Relaxed structures from a DFT study of these cases:
- an N dangling bond (backed by three Ga) with O in place of the N near the interface of HfO2 on GaN(0001)
- an N dangling bond (backed by three Ga) near the interface of HfO2 on GaN(0001)

They can include metastable forms and reference structures, such as a clean host or a free molecule. Learned potentials proposed many of the starting structures, and made any amorphous part.

A periodic cell (Ga75H3Hf36N74O74), relaxed in r2SCAN:
262
Lattice="11.4785 0 0 -0.4415 11.47 0 0.3635 -0.1144 23.3649" pbc="T T T"
N 6.737 0.402 0.081
N 8.959 2.581 0.076
N 5.783 3.355 0.079
N 2.567 3.961 0.108
N 10.981 4.724 0.144
N 4.903 6.37 0.108
N 1.837 7.016 0.123
N 10.25 7.884 0.094
N 0.981 10.243 0.111
N 0.554 1.568 0.184
N 7.01 8.644 0.198
N 4.164 9.337 0.211
N 8.016 5.625 0.263
N 3.674 0.962 0.369
O 9.34 10.924 0.385
Ga 4.378 4.554 0.715
Ga 0.56 8.418 0.701
Ga 8.825 9.093 0.698
Ga 8.499 0.827 0.771
Ga 10.736 2.909 0.817
Ga 7.551 3.772 0.777
Ga 1.266 5.255 0.792
Ga 9.838 6.109 0.821
Ga 5.838 10.069 0.843
Ga 2.793 10.583 0.765
Ga 5.401 1.608 0.876
Ga 2.243 2.184 0.888
Ga 6.64 6.857 0.934
Ga 3.558 7.592 0.878
Ga -0.343 11.373 0.987
N 8.471 0.756 2.743
N 7.579 3.807 2.75
N 4.447 4.564 2.715
N 0.516 8.383 2.704
N 8.885 9.129 2.709
N 5.382 1.53 2.806
N 2.269 2.247 2.825
N 10.68 2.997 2.786
N 1.361 5.31 2.757
N 9.78 6.096 2.775
N 6.668 6.849 2.84
N 3.579 7.611 2.809
N 5.827 9.967 2.797
N 2.729 10.656 2.758
N -0.374 11.405 2.882
Ga 6.717 0.264 3.428
Ga 3.61 0.969 3.406
Ga 8.905 2.527 3.407
Ga 5.8 3.327 3.393
Ga 2.698 4.05 3.399
Ga 11.087 4.796 3.409
Ga 8.023 5.582 3.425
Ga 4.891 6.326 3.422
Ga 1.8 7.096 3.398
Ga 10.225 7.89 3.378
Ga 7.135 8.658 3.406
Ga 4.058 9.408 3.402
Ga 0.983 10.129 3.426
Ga 9.308 10.903 3.401
Ga 0.505 1.74 3.462
N 5.807 3.304 5.349
N 6.706 0.232 5.371
N 3.604 0.982 5.358
N 0.499 1.754 5.402
N 8.902 2.52 5.372
N 2.707 4.057 5.361
N 11.093 4.812 5.375
N 8.014 5.587 5.378
N 4.912 6.348 5.371
N 1.815 7.105 5.363
N 10.217 7.88 5.352
N 7.134 8.641 5.365
N 4.048 9.397 5.362
N 0.955 10.151 5.381
N 9.326 10.919 5.362
Ga 8.466 0.731 6.015
Ga 5.374 1.505 5.97
Ga 2.278 2.262 5.984
Ga 10.661 3.036 6.033
Ga 7.577 3.798 5.995
Ga 4.476 4.566 5.991
Ga 1.378 5.325 6.009
Ga 9.782 6.1 6.011
Ga 6.68 6.864 6.007
Ga 3.583 7.621 6
Ga 0.495 8.374 6.019
Ga 8.894 9.144 6.022
Ga 5.811 9.913 6
Ga 2.724 10.667 5.998
Ga 11.094 11.429 5.998
N 5.384 1.489 7.911
N 2.279 2.264 7.93
N 7.586 3.794 7.949
N 4.488 4.567 7.935
N 2.717 10.671 7.947
N 11.535 -0.022 7.953
N 8.468 0.718 7.97
N 10.671 3.042 8.008
N 1.38 5.328 7.979
N 9.776 6.098 7.977
N 6.676 6.87 7.97
N 3.578 7.621 7.964
N 0.486 8.377 7.98
N 8.893 9.151 7.983
N 5.803 9.906 7.952
Ga 3.619 0.996 8.542
Ga 5.806 3.27 8.535
Ga 6.691 0.212 8.588
Ga 0.532 1.745 8.6
Ga 8.892 2.499 8.586
Ga 2.728 4.043 8.552
Ga 11.094 4.842 8.643
Ga 8.002 5.59 8.586
Ga 4.905 6.351 8.598
Ga 1.818 7.116 8.614
Ga 7.126 8.658 8.639
Ga 4.044 9.405 8.598
Ga 0.94 10.178 8.57
Ga 9.353 10.923 8.646
Ga 10.195 7.877 8.652
N 6.698 0.199 10.535
N 3.641 1.005 10.467
N 5.812 3.252 10.461
N 2.762 4.034 10.49
N 7.977 5.584 10.538
N 0.933 10.194 10.507
N 0.563 1.76 10.576
N 8.892 2.479 10.559
N 4.878 6.353 10.567
N 1.796 7.115 10.6
N 10.183 7.877 10.613
N 7.115 8.676 10.593
N 4.028 9.414 10.555
N 9.376 10.93 10.612
N 11.102 4.854 10.658
Ga 2.367 2.264 11.136
Ga 10.672 3.025 11.081
Ga 7.546 3.78 11.055
Ga 4.525 4.525 11.127
Ga 1.467 5.276 11.147
Ga 6.667 6.892 11.15
Ga 0.464 8.447 11.132
Ga 2.705 10.715 11.09
Ga 8.44 0.666 11.175
Ga 5.394 1.49 11.165
Ga 3.564 7.654 11.199
Ga 11.577 -0.024 11.266
Ga 9.698 6.116 11.307
Ga 5.769 9.938 11.275
Ga 8.875 9.156 11.356
O 10.594 2.801 12.934
O 7.51 3.671 12.923
H 8.851 9.245 12.907
O 2.496 11.028 12.872
O 5.367 1.28 12.968
O 2.502 2.39 13.03
O 4.81 4.224 12.951
O 2.067 5.268 12.956
O 6.41 6.901 12.992
O 0.621 8.632 13.006
O 0.326 0.084 13.139
O 8.305 0.609 13.099
O 9.24 6.234 13.08
O 3.388 7.872 13.085
O 5.635 9.927 13.135
Hf 8.811 2.47 13.911
Hf 1.535 7.051 13.898
Hf 0.692 1.935 13.999
Hf 6.455 5.103 14.091
Hf 3.916 0.83 14.17
Hf 5.14 8.04 14.189
Hf 3.356 4.351 14.347
Hf 1.226 10.201 14.353
O 4.708 6.035 14.617
Hf 6.878 11.089 14.633
O 11.439 5.989 14.686
Hf 9.429 6.195 15.019
O 6.816 9.011 14.983
O 8.946 4.111 15.058
O 1.879 0.812 15.164
O 1.483 3.418 15.211
O 3.084 10.452 15.173
O 10.458 1.848 15.379
O 2.42 5.92 15.437
O 5.564 0.395 15.549
O 7.746 1.707 15.518
O 3.979 2.541 15.456
O 1.455 8.284 15.487
O 7.432 6.327 15.576
O 6.034 4.099 15.778
O -0.147 10.172 15.825
O 8.546 10.735 15.874
O 4.296 8.386 16.121
O 9.693 7.951 16.235
Hf 0.697 4.959 16.335
Hf 10.703 0.182 16.697
Hf 6.007 2.229 16.704
Hf 7.835 8.857 16.664
Hf 9.37 3.149 16.911
O 9.982 5.267 16.859
Hf 4.196 10.4 16.861
Hf 2.522 2.22 17.044
Hf 2.981 7.144 17.007
O 6.24 10.18 17.139
Hf -0.012 8.602 17.206
O 4.656 5.864 17.306
O 2.422 4.353 17.379
Hf 6.683 5.467 17.42
O 0.718 6.604 17.525
O 0.84 1.214 17.554
O 7.539 3.453 17.59
O 11.385 3.622 17.632
O 3.548 0.521 17.706
O 6.904 7.51 17.908
O 2.051 8.917 17.87
O 9.799 1.451 18.052
O 4.432 2.843 18.096
O 10.627 10.216 18.224
O 6.107 0.927 18.353
O 8.203 9.589 18.68
Hf 3.831 4.745 18.798
O 8.424 5.799 18.821
Hf 10.401 5.619 18.867
O 4.426 9.841 18.851
O 3.083 6.738 19.068
O 10.409 7.655 19.123
Hf 11.532 2.264 19.201
O 5.873 4.861 19.25
Hf 6.38 10.582 19.168
O 2.162 2.684 19.323
Hf 4.304 1.164 19.625
O 10.063 3.715 19.646
Hf 7.93 7.597 19.708
Hf 2.848 8.952 19.72
Hf 9.633 10.495 20
O 11.38 0.587 20.338
O 8.34 0.188 20.43
O 6.443 8.928 20.438
O 2.334 10.744 20.353
O 5.694 0.07 20.748
O 5.533 2.521 20.691
O 1.38 5.115 20.678
O 1.348 7.892 20.829
O 3.911 4.715 20.959
O 9.036 8.749 21.022
O 10.079 5.897 21.075
O 3.998 7.936 21.127
Hf 6.155 4.424 21.158
O 6.902 6.469 21.174
O 11.193 9.857 21.214
O 11.691 2.874 21.295
O 7.928 3.424 21.276
Hf 10.84 7.843 21.297
O 2.951 1.488 21.361
Hf 2.158 3.351 21.425
Hf 2.634 6.446 21.402
Hf 7.075 1.348 21.5
Hf 1.415 -0.049 21.625
Hf 9.99 3.924 21.672
Hf 5.784 8.028 22.05
H 8.276 5.747 22.636
H 3.989 0.95 22.715

A periodic cell (Ga75H3Hf36N74O74, charge +2), relaxed in r2SCAN:
262
Lattice="11.4785 0 0 -0.4415 11.47 0 0.3635 -0.1144 23.3649" pbc="T T T"
N 6.734 0.399 0.083
N 8.961 2.576 0.097
N 5.781 3.354 0.093
N 2.568 3.954 0.11
N 4.9 6.365 0.117
N 1.833 7.009 0.11
N 10.246 7.876 0.099
N 0.984 10.24 0.118
N 0.543 1.558 0.207
N 10.98 4.716 0.164
N 7 8.636 0.197
N 4.159 9.333 0.23
N 8.012 5.62 0.27
N 3.672 0.955 0.374
O 9.331 10.915 0.391
Ga 4.374 4.552 0.711
Ga 0.555 8.409 0.693
Ga 8.819 9.084 0.688
Ga 8.496 0.824 0.772
Ga 10.729 2.908 0.835
Ga 7.55 3.769 0.779
Ga 1.266 5.253 0.783
Ga 9.833 6.107 0.823
Ga 5.844 10.074 0.827
Ga 2.784 10.583 0.78
Ga 5.398 1.608 0.872
Ga 2.243 2.185 0.879
Ga 6.633 6.852 0.932
Ga 3.547 7.578 0.861
Ga -0.359 11.35 0.983
N 8.467 0.751 2.747
N 4.441 4.561 2.716
N 0.513 8.379 2.703
N 8.879 9.125 2.706
N 5.378 1.528 2.806
N 2.264 2.243 2.822
N 10.677 2.993 2.8
N 7.576 3.804 2.756
N 1.358 5.307 2.754
N 9.776 6.093 2.78
N 6.665 6.845 2.84
N 3.574 7.608 2.799
N 5.822 9.964 2.786
N 2.726 10.653 2.768
N -0.38 11.398 2.88
Ga 6.713 0.259 3.427
Ga 3.61 0.966 3.407
Ga 8.899 2.522 3.414
Ga 5.798 3.324 3.393
Ga 2.695 4.044 3.398
Ga 11.086 4.794 3.413
Ga 8.02 5.576 3.428
Ga 4.89 6.319 3.417
Ga 1.799 7.09 3.397
Ga 10.221 7.885 3.378
Ga 7.134 8.65 3.402
Ga 4.06 9.398 3.4
Ga 0.981 10.121 3.427
Ga 9.301 10.897 3.403
Ga 0.506 1.731 3.465
N 5.801 3.305 5.348
N 6.698 0.231 5.369
N 3.597 0.983 5.356
N 0.493 1.752 5.402
N 8.895 2.519 5.376
N 2.699 4.056 5.359
N 11.087 4.811 5.376
N 8.008 5.587 5.379
N 4.904 6.348 5.365
N 1.808 7.105 5.361
N 10.21 7.88 5.351
N 7.127 8.642 5.36
N 4.042 9.396 5.357
N 0.947 10.151 5.379
N 9.319 10.918 5.362
Ga 8.458 0.732 6.02
Ga 5.368 1.508 5.972
Ga 2.269 2.264 5.989
Ga 10.653 3.037 6.039
Ga 7.569 3.8 6
Ga 4.467 4.568 5.991
Ga 1.37 5.326 6.015
Ga 9.773 6.101 6.016
Ga 6.671 6.866 6.008
Ga 3.574 7.621 6.003
Ga 0.485 8.373 6.023
Ga 8.885 9.145 6.027
Ga 5.803 9.915 6.003
Ga 2.716 10.669 5.999
Ga 11.084 11.429 6.005
N 5.379 1.488 7.909
N 2.274 2.263 7.93
N 7.581 3.793 7.948
N 4.482 4.567 7.931
N 5.797 9.906 7.949
N 2.711 10.67 7.942
N 11.53 -0.023 7.954
N 8.463 0.716 7.969
N 10.666 3.041 8.007
N 1.375 5.327 7.977
N 9.771 6.098 7.977
N 6.669 6.871 7.966
N 3.572 7.62 7.96
N 0.479 8.377 7.977
N 8.886 9.151 7.982
Ga 3.615 0.993 8.546
Ga 5.803 3.269 8.539
Ga 6.688 0.209 8.594
Ga 0.528 1.743 8.61
Ga 8.889 2.498 8.594
Ga 2.724 4.042 8.558
Ga 7.998 5.589 8.592
Ga 4.901 6.348 8.604
Ga 1.814 7.113 8.62
Ga 7.122 8.655 8.645
Ga 4.04 9.4 8.604
Ga 0.936 10.174 8.576
Ga 11.09 4.84 8.652
Ga 10.191 7.874 8.659
Ga 9.35 10.921 8.655
N 6.694 0.198 10.533
N 3.636 1.005 10.464
N 5.807 3.252 10.459
N 2.757 4.033 10.489
N 7.97 5.584 10.535
N 0.927 10.193 10.506
N 0.559 1.759 10.575
N 8.887 2.478 10.557
N 4.871 6.353 10.564
N 1.79 7.114 10.596
N 10.176 7.877 10.613
N 7.109 8.676 10.593
N 4.023 9.412 10.552
N 9.372 10.93 10.613
N 11.097 4.853 10.656
Ga 2.361 2.265 11.145
Ga 10.666 3.025 11.089
Ga 7.541 3.78 11.06
Ga 4.518 4.527 11.134
Ga 0.458 8.447 11.14
Ga 2.699 10.716 11.095
Ga 8.434 0.667 11.185
Ga 5.388 1.493 11.167
Ga 1.461 5.275 11.155
Ga 6.659 6.891 11.157
Ga 3.556 7.654 11.207
Ga 11.572 -0.022 11.277
Ga 9.691 6.115 11.312
Ga 5.761 9.941 11.284
Ga 8.869 9.158 11.365
O 10.594 2.796 12.935
O 7.509 3.664 12.92
O 4.812 4.222 12.949
H 8.843 9.247 12.912
O 2.492 11.032 12.869
O 5.365 1.285 12.964
O 2.496 2.395 13.03
O 2.067 5.268 12.955
O 6.404 6.894 12.991
O 0.621 8.627 13.007
O 0.325 0.083 13.142
O 8.302 0.606 13.098
O 9.234 6.23 13.079
O 3.387 7.868 13.084
O 5.625 9.929 13.135
Hf 8.811 2.466 13.915
Hf 1.533 7.046 13.906
Hf 0.691 1.934 14.008
Hf 6.465 5.095 14.097
Hf 3.919 0.824 14.174
Hf 5.137 8.036 14.192
Hf 3.355 4.345 14.347
Hf 1.227 10.198 14.353
O 4.709 6.024 14.617
Hf 6.882 11.087 14.64
O 11.44 5.98 14.686
Hf 9.432 6.192 15.019
O 6.818 9.008 14.971
O 8.932 4.11 15.057
O 1.89 0.811 15.163
O 1.484 3.413 15.22
O 3.089 10.44 15.162
O 10.458 1.848 15.383
O 3.985 2.54 15.448
O 2.422 5.916 15.443
O 5.565 0.389 15.548
O 7.75 1.696 15.519
O 1.45 8.28 15.491
O 7.433 6.332 15.574
O 6.041 4.096 15.783
O -0.142 10.175 15.825
O 8.55 10.727 15.875
O 4.297 8.374 16.119
O 9.7 7.947 16.232
Hf 0.698 4.958 16.341
Hf 10.698 0.175 16.701
Hf 6.014 2.222 16.704
Hf 7.837 8.844 16.653
Hf 9.372 3.143 16.908
O 9.98 5.262 16.857
Hf 4.196 10.389 16.853
Hf 2.53 2.21 17.031
Hf 2.983 7.138 17.015
O 6.243 10.17 17.129
Hf -0.008 8.6 17.194
O 4.661 5.863 17.309
O 2.422 4.343 17.386
Hf 6.696 5.457 17.415
O 0.84 1.222 17.549
O 0.717 6.602 17.535
O 7.545 3.439 17.591
O 3.548 0.51 17.696
O 11.38 3.639 17.66
O 6.918 7.496 17.906
O 2.061 8.909 17.867
O 9.807 1.449 18.058
O 4.436 2.831 18.089
O 10.638 10.207 18.226
O 6.105 0.917 18.357
O 8.212 9.576 18.672
Hf 3.845 4.729 18.784
O 8.429 5.77 18.828
O 4.431 9.834 18.846
Hf 10.407 5.593 18.87
O 3.093 6.731 19.088
O 10.377 7.631 19.137
Hf 11.538 2.251 19.199
O 5.884 4.841 19.242
Hf 6.385 10.569 19.154
O 2.183 2.662 19.334
Hf 4.301 1.144 19.613
O 10.074 3.693 19.671
Hf 7.955 7.584 19.691
Hf 2.85 8.962 19.715
Hf 9.633 10.482 19.997
O 11.377 0.579 20.34
O 2.326 10.758 20.326
O 8.34 0.173 20.422
O 6.453 8.913 20.422
O 5.691 0.05 20.746
O 5.528 2.507 20.693
O 1.359 5.104 20.67
O 1.339 7.893 20.811
O 3.909 4.713 20.951
O 9.032 8.746 21.033
Hf 6.166 4.403 21.139
O 10.078 5.878 21.095
O 6.904 6.457 21.171
O 3.99 7.958 21.151
O 11.194 9.848 21.222
O 0.235 2.852 21.323
O 7.932 3.401 21.288
Hf 10.834 7.832 21.286
O 2.95 1.472 21.389
Hf 2.18 3.344 21.396
Hf 2.625 6.44 21.354
Hf 7.072 1.326 21.481
Hf 1.412 -0.052 21.607
Hf 9.996 3.91 21.675
Hf 5.8 8.005 22.017
H 8.28 5.734 22.64
H 3.983 0.934 22.717

A periodic cell (Ga75H3Hf36N74O74, charge +1, net moment 1 μB), relaxed in r2SCAN:
262
Lattice="11.4785 0 0 -0.4415 11.47 0 0.3635 -0.1144 23.3649" pbc="T T T"
N 6.732 0.403 0.074
N 8.955 2.578 0.081
N 5.78 3.353 0.072
N 2.561 3.958 0.104
N 10.967 4.716 0.144
N 4.903 6.36 0.096
N 1.812 7.005 0.096
N 10.238 7.878 0.093
N 0.958 10.242 0.12
N 0.539 1.558 0.191
N 6.983 8.632 0.17
N 8.004 5.623 0.265
N 3.659 0.968 0.38
N 4.088 9.357 0.362
O 9.32 10.917 0.374
Ga 4.37 4.538 0.711
Ga 0.547 8.41 0.703
Ga 8.821 9.086 0.688
Ga 8.499 0.834 0.774
Ga 10.728 2.906 0.827
Ga 7.547 3.768 0.78
Ga 1.25 5.248 0.778
Ga 9.828 6.101 0.823
Ga 5.882 10.098 0.796
Ga 5.388 1.614 0.871
Ga 2.222 2.196 0.892
Ga 3.516 7.513 0.852
Ga 2.696 10.649 0.852
Ga 6.628 6.839 0.95
Ga -0.373 11.371 0.993
N 8.453 0.752 2.739
N 7.567 3.806 2.748
N 4.434 4.564 2.709
N 1.348 5.311 2.746
N 0.501 8.384 2.702
N 8.862 9.127 2.696
N 5.793 9.961 2.748
N 5.366 1.533 2.799
N 2.252 2.251 2.827
N 10.667 2.995 2.79
N 9.767 6.094 2.774
N 6.654 6.846 2.842
N 3.566 7.612 2.782
N 2.701 10.667 2.799
N 11.082 11.403 2.886
Ga 6.695 0.266 3.417
Ga 3.596 0.99 3.425
Ga 8.892 2.526 3.412
Ga 5.789 3.329 3.395
Ga 2.683 4.054 3.4
Ga 11.077 4.795 3.412
Ga 8.015 5.577 3.43
Ga 4.876 6.322 3.424
Ga 1.78 7.094 3.397
Ga 10.207 7.887 3.378
Ga 7.117 8.655 3.4
Ga 4.035 9.403 3.41
Ga 0.947 10.126 3.449
Ga 9.287 10.901 3.405
Ga 0.49 1.739 3.47
N 5.797 3.304 5.346
N 10.205 7.882 5.347
N 6.691 0.227 5.356
N 3.593 0.987 5.366
N 0.489 1.754 5.405
N 8.89 2.519 5.371
N 2.696 4.059 5.359
N 11.084 4.813 5.373
N 8.004 5.588 5.377
N 4.899 6.349 5.365
N 1.805 7.107 5.357
N 7.119 8.646 5.352
N 4.037 9.396 5.356
N 0.94 10.151 5.391
N 9.313 10.918 5.36
Ga 8.453 0.73 6.013
Ga 5.366 1.506 5.972
Ga 2.265 2.267 5.992
Ga 10.651 3.037 6.037
Ga 7.567 3.799 5.998
Ga 4.465 4.566 5.993
Ga 1.369 5.326 6.012
Ga 9.772 6.101 6.013
Ga 6.669 6.866 6.005
Ga 3.571 7.62 6.005
Ga 0.482 8.372 6.025
Ga 8.881 9.145 6.022
Ga 5.799 9.913 6.004
Ga 2.712 10.67 6.003
Ga 11.079 11.432 6.006
N 5.38 1.491 7.909
N 2.274 2.268 7.934
N 7.58 3.796 7.948
N 4.482 4.569 7.935
N 5.796 9.908 7.949
N 2.71 10.674 7.948
N 11.529 -0.02 7.956
N 8.461 0.72 7.965
N 10.666 3.045 8.008
N 1.375 5.331 7.978
N 9.771 6.101 7.976
N 6.669 6.873 7.964
N 3.571 7.623 7.964
N 0.479 8.378 7.981
N 8.885 9.152 7.979
Ga 3.614 1 8.544
Ga 5.801 3.272 8.537
Ga 6.685 0.214 8.588
Ga 0.526 1.748 8.604
Ga 8.888 2.502 8.586
Ga 2.722 4.048 8.556
Ga 11.09 4.845 8.645
Ga 7.996 5.593 8.585
Ga 4.9 6.353 8.599
Ga 1.812 7.117 8.618
Ga 7.12 8.659 8.638
Ga 4.037 9.407 8.6
Ga 0.933 10.18 8.574
Ga 9.347 10.924 8.645
Ga 10.188 7.88 8.654
N 6.697 0.202 10.532
N 3.642 1.01 10.469
N 5.811 3.254 10.462
N 2.76 4.04 10.494
N 7.976 5.588 10.535
N 0.931 10.198 10.51
N 0.563 1.764 10.578
N 8.892 2.484 10.557
N 4.876 6.356 10.566
N 1.794 7.118 10.603
N 10.182 7.882 10.614
N 7.113 8.679 10.59
N 4.026 9.417 10.554
N 9.376 10.932 10.609
N 11.103 4.858 10.658
Ga 2.367 2.269 11.138
Ga 10.672 3.029 11.082
Ga 7.546 3.784 11.052
Ga 4.526 4.528 11.127
Ga 6.666 6.895 11.147
Ga 0.463 8.45 11.135
Ga 2.704 10.719 11.089
Ga 8.441 0.67 11.166
Ga 5.396 1.492 11.168
Ga 1.466 5.281 11.154
Ga 3.564 7.657 11.197
Ga 11.575 -0.019 11.267
Ga 9.699 6.119 11.302
Ga 5.767 9.941 11.268
Ga 8.873 9.16 11.355
O 10.604 2.809 12.937
O 7.516 3.677 12.921
H 8.847 9.25 12.906
O 2.501 11.04 12.871
O 5.383 1.278 12.974
O 2.507 2.403 13.034
O 4.816 4.227 12.953
O 2.073 5.278 12.967
O 6.413 6.902 12.991
O 0.631 8.638 13.011
O 0.332 0.097 13.143
O 8.317 0.615 13.086
O 9.253 6.233 13.077
O 3.396 7.876 13.086
O 5.636 9.934 13.128
Hf 8.817 2.476 13.903
Hf 1.552 7.065 13.909
Hf 0.704 1.947 14.001
Hf 6.464 5.106 14.09
Hf 3.926 0.833 14.17
Hf 5.145 8.04 14.185
Hf 3.366 4.361 14.347
Hf 1.23 10.214 14.345
O 4.719 6.036 14.625
Hf 6.877 11.099 14.602
O 11.457 5.996 14.693
Hf 9.446 6.195 15.011
O 6.817 9.019 14.971
O 8.956 4.112 15.06
O 1.892 0.822 15.165
O 1.497 3.423 15.235
O 3.09 10.449 15.168
O 10.465 1.859 15.388
O 7.74 1.701 15.494
O 3.996 2.546 15.456
O 2.438 5.939 15.456
O 1.449 8.296 15.503
O 5.571 0.385 15.553
O 7.449 6.327 15.567
O 6.047 4.105 15.788
O -0.141 10.186 15.82
O 8.548 10.744 15.866
O 4.296 8.379 16.127
O 9.715 7.957 16.228
Hf 0.719 4.978 16.343
Hf 7.853 8.866 16.634
Hf 10.704 0.188 16.693
Hf 6.026 2.222 16.697
Hf 9.397 3.16 16.906
O 10.01 5.272 16.853
Hf 4.2 10.395 16.854
Hf 2.536 2.225 17.037
Hf 3.005 7.145 17.042
O 6.244 10.155 17.146
Hf 0.008 8.613 17.185
O 4.675 5.877 17.333
O 2.442 4.375 17.399
Hf 6.711 5.455 17.411
O 0.847 1.229 17.548
O 7.562 3.436 17.579
O 0.74 6.613 17.564
O 3.549 0.515 17.696
O 11.407 3.655 17.666
O 6.952 7.497 17.884
O 2.079 8.913 17.894
O 9.817 1.458 18.055
O 4.444 2.832 18.093
O 10.658 10.216 18.224
O 6.111 0.914 18.357
O 8.234 9.584 18.661
Hf 3.869 4.72 18.797
O 8.45 5.76 18.808
Hf 10.434 5.589 18.872
O 4.429 9.865 18.861
O 10.348 7.635 19.134
Hf 11.547 2.26 19.198
O 5.905 4.826 19.242
O 3.168 6.775 19.154
Hf 6.397 10.565 19.155
O 2.191 2.666 19.326
Hf 4.298 1.121 19.613
Hf 8.019 7.59 19.639
O 10.073 3.698 19.659
Hf 2.865 8.99 19.748
Hf 9.651 10.486 19.994
O 2.328 10.786 20.335
O 8.348 0.164 20.42
O 11.37 0.594 20.352
O 6.469 8.872 20.383
O 5.532 2.489 20.688
O 1.393 5.123 20.66
O 5.702 0.037 20.756
O 1.346 7.897 20.805
O 3.931 4.713 20.959
O 9.042 8.753 21.035
Hf 6.175 4.362 21.142
O 10.097 5.882 21.083
O 6.953 6.425 21.142
O 11.211 9.855 21.212
O 0.242 2.878 21.3
O 7.941 3.381 21.27
Hf 2.653 6.456 21.345
Hf 10.844 7.838 21.299
O 3.996 8.072 21.295
O 2.954 1.486 21.386
Hf 2.185 3.354 21.41
Hf 7.086 1.317 21.482
Hf 1.4 -0.024 21.63
Hf 10.007 3.91 21.677
Hf 5.902 7.913 21.979
H 8.276 5.737 22.636
H 3.957 0.944 22.724
